With rev-vdW-DF2, we obtain for the reaction Ru(dmbd)(CO)3* → Ru(dmbd)(CO)2* + CO* on Ru(0001) precovered with 5.0 O per nm² (1.59 nm² cell, dmbd: 2,3-dimethylbutadiene) (remark: this method missed its lab check on clean surfaces' barriers) a barrier height from the adsorbed reactant to the transition state of 0.09 eV, an energy of the activated complex relative to the reactant in the gas phase of -2.93 eV and a TS energy shift, covered minus clean surface, gas-referenced of 0.63 eV.
Calculations on the gas-phase reaction Mo(CO)5 + Si(OH)2(OSiH3)2 → MoH(OSi(OH)(OSiH3)2)(CO)5 (second reactant: a molecular model of a geminal silanol; surface modeled: silica) with PW6B95-D3(BJ)//ωB97X-D3(BJ) (remark: not checked against measurements) yield an activation enthalpy at 298 K relative to the separated reactants on the singlet surface of 70.3 kJ mol⁻¹.
Calculations on a S–vacancy defect pair (S_{O}–V_{O}) in quartz (silicon dioxide) (space group #154) (net spin 0 μB at charge 0 and 1 μB at charge -1) with DD-r²SCAN (remark: the same atoms are lower as another defect; the carrier changes its orbital on the way; such barriers missed their lab check, and real ones can be far lower) yield an activation barrier for capture of an electron at charge 0, Marcus model of 0.04 eV.
Calculations on an In atom (bonded to 5 O at 2.09 to 2.22 Å) in am-InGaZnO4 (defect-free, quenched sample 4) with r2SCAN (remark: such values missed their lab check, which had only other elements; a learned potential made the glass; the sign means little, as η is near 1) yield a ¹¹⁵In C_Q of -114 MHz and an asymmetry parameter of the nuclear quadrupole interaction of 0.99.
Calculations on a Ga dopant on a Sn site (Ga_{Sn}) in rutile stannic oxide (space group #136) (charge +1, spin 1, about C2v symmetry, nucleus: Sn with 6 O at 2.01 to 2.19 Å, 2.19 Å from the atom with the most spin, mean of 2 alike) with HSE06 (remark: the isotropic part lacks core polarization) yield a smallest-magnitude ¹¹⁹Sn A-tensor principal component of 54.2 MHz, a ¹¹⁹Sn hyperfine A-tensor eigenvalue with the second-largest absolute value of 56.0 MHz and a principal ¹¹⁹Sn hyperfine coupling constant of largest magnitude of 62.4 MHz.
With r2SCAN, we obtain for the sigma-3 asymmetric tilt grain boundary (77-5)/(-1 -1 11) with tilt axis [1-10] in fcc Cu (remark: may depend on the cell's size) a minimum Cu-Cu internuclear distance of 2.39 angstrom.
With rev-vdW-DF2, we obtain for the reaction cyclo[CH(SiCl3)CHCHCHCH]* → (Cp)* + SiCl3* on Si-terminated C49-TiSi2(021) (axes a < c < b) (remark: this method missed its lab check; a much lower path may exist; DFT didn't follow the whole path) a barrier height from the adsorbed reactant to the transition state of 1.35 eV and an energy of the activated complex relative to the reactant in the gas phase of 0.14 eV.
With PBEsol ΔSCF on r²SCAN geometries, we obtain for a B–O defect pair (B_{Si}–O_{i}) in Si (silicon) (charge -1, atom: B with 4 Si at 2.03 to 2.09 Å, part of the defect) (remark: such values missed their lab check, which had only other elements; one k-point can split like atoms by about 0.3 eV) a B 1s XPS chemical shift vs. B on the Si site (q = -1) of -0.25 eV.
Calculations on a Zn atom (bonded to 4 O at 1.90 to 2.02 Å) in a-Ga-Zn-O (cation ratio Ga:Zn = 1:5) (defect-free, quenched sample 1) with r²SCAN with semicore states (remark: such values missed their lab check; a learned potential made the glass) yield an electric quadrupole interaction constant C_Q(⁶⁷Zn) of 18.2 MHz.
With HSE06 + Boltzmann transport with a constant relaxation time, we obtain for cubic Laves phase Al2Y (r2SCAN structure) (remark: the same calculation in r2SCAN missed its lab check on Hall coefficients for a constant mean free path) a weak-field ordinary Hall coefficient at 295 K of 3.22 ×10⁻¹⁰ m³/C.
Calculations on the binding of the CHN4⁻ anion to [Cu(H2O)6]²⁺ yielding [Cu(CHN4)(H2O)4]⁺ + 2 H2O in water (ligand, in any protonation state: tetrazolate) with PBE0-D3(BJ)/SMD//B3LYP-D4 with no outer waters (remark: the same calculation in ωB97M-V/SMD missed its lab check; the method's mean absolute error on like measurements is 8.8 log units) yield a log10 of the association constant at 25 °C of 10.7.
Calculations on SiMe3(OMe) adsorbed on amorphous HfO2 with 6.7 OH per nm² (coverage 0.84 per nm², intact) with rev-vdW-DF2//r²SCAN+rVV10 (remark: not checked against measurements; one small patch, and a learned potential made the glass) yield an adsorption energy (negative if bound) of -1.05 eV.
Calculations on an extra Zn atom in hydrogenated amorphous silicon nitride (SiN:H) with 20% H (charge 0, mean over cells' lowest sites) with HSE06 on r²SCAN geometries (remark: not checked against measurements; the glass is a bond-switching model; the guest binds to a flaw of the glass in some cells) yield a solution energy with a gas-phase Zn atom as reference of -0.19 eV.
With PBE0-D3(BJ)//ωB97X-D3(BJ), we obtain for the gas-phase dissociative electron attachment e⁻ + ZnEt(nBu) → Zn(nBu) + C2H5⁻ (remark: not checked against measurements) an Eth (thermochemical, 0 K) of 3.09 eV.
Calculations on H2 adsorbed on Ni-terminated δ-Ni2Si(100) (axes b < a < c) with rev-vdW-DF2 yield a smallest bond length between H of the adsorbate and Ni of the surface of 1.64 angstrom and an intramolecular H–H bond length of the adsorbed species of 0.84 angstrom.
Calculations on the conversion of an adsorbed C6 ring into an adsorbed C6 chain on Rh(111) (chain-C6: a chain of bare carbon atoms, ring-C6: a ring of bare carbon atoms) with harmonic transition-state theory on rev-vdW-DF2 (remark: this method missed its lab check on barriers) yield a log10 of the forward rate coefficient in s⁻¹ at 200 °C of 1.8, a log10 of the forward rate coefficient in s⁻¹ at 300 °C of 3.9, a log10 of the forward rate coefficient in s⁻¹ at 400 °C of 5.4 and a log10(k_rev/s⁻¹) at 300 °C of -1.2.